* Mg6S2SeTe3 in P3m1: GGA-PBEsol formation energy per atom -1.04 eV/atom
* LaGaH$_6$ in R$\bar{3}$m: r2SCAN meta-GGA formation energy per atom -0.19 eV/atom
* Fe$_2$Co$_3$Al in C2/m: r2SCAN meta-GGA (remark: doubtful: it includes the strain energy of another functional's geometry) formation energy per atom -0.22 eV/atom
* ordered Sn$_{0.5}$Ge$_{0.5}$S$_{0.5}$Se$_{0.5}$ in P2/m: MACE-MPA-0 (machine-learned potential) formation energy per atom -0.30 eV/atom